HgO$_{8}$Tc$_{2}$Y in P$\bar{3}$m1, No. 164 by r²SCAN+rVV10 -> DOS at the Fermi level 0.38 per eV per atom